Computed values

| crystal | space group | system | theory | remark | result |
|---|---|---|---|---|---|
| tetragonal BaCu2O2 | I41/amd | - | TPSS | - | directionally averaged hole effective mass (harmonic mean) 0.919 mₑ |
| (11-20)-oriented Ta2GaC MAX phase surface | - | 7.7 Å slab | GGA-PBEsol | - | density of states within about 0.2 eV of the Fermi energy 0.616 states/eV per atom |
| LiTi2O4 spinel | - | - | r2SCAN meta-GGA | - | density of states within about 0.4 eV of the Fermi energy 0.327 states/eV per atom |
| orthorhombic HfZr2N3 | Immm | - | DFT-LDA | - | density of states within about 0.2 eV of the Fermi energy 0.323 states/eV per atom |
| rutile GeO2 | P42/mnm | (100) surface, 13.3 Å film | r2SCAN meta-GGA | - | electron affinity 5.9 eV |
| rhombohedral InGaNAs | R3m | - | PET-MAD-S 1.6 (machine-learned potential) | - | minimum optical phonon frequency ω_min at the Γ point (imaginary modes negative) 76.29 cm⁻¹ |
| monoclinic Na5ReO6 | C2/m | V_Na (q = 0) (site 1 of 3), 36-atom supercell | AM05 | - | calculated largest Eg near the Fermi energy 2.164 eV; calculated occupied-unoccupied gap 0.000 eV |
| PtAu | P4/mmm | (110) surface, 12.1 Å film | optB88-vdW | doubtful: the k-mesh, or the interpolation on it, may be too coarse | density of states within about 0.2 eV of the Fermi energy 0.933 states/eV per atom |
| 1T-titanium(IV) telluride | - | nanosheet, 4-layer-thick film | PBE+D3(BJ) | - | average distance from each atom to its closest neighbor 2.750 angstrom; vertical height h between the lowest and highest atoms 22.78 angstrom; average layer-to-layer distance 6.421 angstrom |
| NbSSe | P63mc | sheet, 1 layer | GGA-PBE | doubtful: it includes the strain energy of another functional's geometry | ΔHf -1.0 eV per atom |
| hexagonal CsRbNi2Cl6 | P-6m2 | - | r2SCAN meta-GGA | doubtful | effective mass of electrons 4.42 mₑ |
| orthorhombic ordered Si0.5Ge0.5C7 | Imm2 | - | GLLB-SC | - | effective mass of electrons 0.61 mₑ |